At the DFT (PBEsol) level, HfIr3 (space group Pm-3m) shows a Poisson's ratio (Hill average) of 0.271, a longitudinal speed of sound in a polycrystal of 5.076 km/s, a transverse speed of sound in a polycrystal of 2.847 km/s and an elastic Debye temperature of 381.9 K.
At the DD-PBE0 level, a copper-on-calcium substitution in CaTeO4 (space group Pbcn) (1 in 8) shows a computed gap between filled and empty levels of 5.064 eV, a net spin moment of the cell of 1 μB and a largest spin moment on one atom of 0.825 μB.
At the DFT (r2SCAN) level, CuAgCs2O4 (space group Amm2) shows a volume of 23.2 Å³/atom.
According to MACE-MPA-0 (machine-learned potential), Ga2In2Ba (space group I4/mmm) has a volume of 26.7 Å³/atom.
At the hybrid DFT (HSE06) level, Li2TlAsSe4 (space group I-42m) shows an electron effective mass of 0.88 m_e.
According to HISS+SOC, a D1a Ni4Mo(1 0 1) slab (8.9 Å film) has a density of states within about 0.2 eV of the Fermi level of 0.526 states/eV per atom.
At the hybrid DFT (HSE06) level, a (101) film of Ta4FeRh (about 8 Å thick, with Mn for the outermost Fe) shows a work function of 4.37 eV.
According to DFT (r2SCAN), a PtMg2SrSi(1 0 0) slab (space group I4mm) (4.4 Å film) has a mean distance to the nearest neighbour of 2.574 Å, a distance between the film's outermost nuclei of 3.324 Å and a shortest distance between two atoms of 2.299 Å.
At the DFT (PBEsol) level, TiTaZnC (space group R3m) shows a volume of 13.7 Å³/atom.
At the hybrid DFT (HSE06) level, Lu4Te3S2O2 (space group C2) (remark: doubtful: the k-mesh, or the interpolation on it, may be too coarse) shows a median energy of the optical transitions of 4.950 eV.
According to hybrid DFT (HSE06), a copper-on-manganese substitution (9-fold site) in Mn2Ca2O2SSe (space group P1) (1 in 8) has a computed widest gap near the Fermi level of 1.669 eV, a computed gap between filled and empty levels of 1.370 eV, a net spin moment of the cell of 4 μB and a largest spin moment on one atom of 4.098 μB.
At the revPBE0 level, P substituting for N (next to 4 Sc and 2 Y) in Y2Sc5AlN8 (space group C2/m) (1 in 16) shows a computed widest gap near the Fermi level of 1.599 eV and a computed gap between filled and empty levels of 1.599 eV.
At the r²SCAN+rVV10 level, Rh substituting for Pt (3-fold site) in Pt2S3 (space group R-3m) (1 in 12) shows a density of states within about 0.4 eV of the Fermi level of 0.232 states/eV per atom.
At the hybrid DFT (HSE06) level, the (001) surface of Rb2CoO3 (space group Cmce) (13.0 Å film) (remark: not the ground state; doubtful: the cells may be in different spin or electronic states, so their differences needn't come from the stated change) shows an ionization potential of 4.38 eV.
According to hybrid DFT (HSE06), a carbon-on-phosphorus substitution (site 1 of 2) in Ga5P2AsSb2 (space group C2) (1 in 6) has a computed widest gap near the Fermi level of 0.605 eV and a computed gap between filled and empty levels of 0.000 eV.
According to rVV10, a two-dimensional (2D) nanosheet of InSrBF6 (space group P1) (1 layer) has a computed band gap of 3.45 eV.